| Formula | Space group | System | Functional | Remark | Δρ_0/c in the dilute limit [μΩ cm per at.%] |
|---|---|---|---|---|---|
| CoSi₂ (cobalt disilicide) | #225 | vacancy-Nb pair (V_{Co}–Nbᵢ), in a hole beside the vacant site | RPBE + defect scattering theory | not checked against measurements | 20.2 |